Calculated properties

According to LDA, Ag5 Cu1 Hf6 [Cmm2] (remark: doubtful: it includes the strain energy of another functional's geometry) has a mixing energy relative to HfCu and HfAg in the P4/nmm structure of 14.73 meV atom⁻¹.